We ran PBEsol on HSE06 geometries on a S–Sc defect pair (S_O–Sc_Hf) in monoclinic HfO2 (charge 0, spin 1/2, on the O site with 3 Hf at a mean 2.08 Å, about C1 symmetry, nucleus: S with 2 O at 2.35 to 2.62 Å, 1 Sc at 2.41 Å and 3 Hf at 2.44 to 2.85 Å, part of the defect and with the most spin) (remark: this charge is never the stable one; the isotropic part lacks core polarization) and found that its isotropic ³³S hyperfine constant is 32.0 MHz and its ³³S axial hyperfine coupling constant b (where A∥ = a + 2b) is 52.0 MHz. We ran PBEsol on HSE06 geometries on S on Si's site next to Te on Si's site in diamond cubic Si (space group Fd-3m) (charge +1, spin 1/2, about Cs symmetry, nucleus: S with 3 Si at 2.29 to 2.31 Å, part of the defect, 2.31 Å from the atom with the most spin) (remark: probably depends on the cell's size; sensitive to the k-mesh; the isotropic part lacks core polarization) and found that its isotropic ³³S hyperfine constant is 105 MHz and its ³³S axial hyperfine coupling constant b (where A∥ = a + 2b) is 1.24 MHz.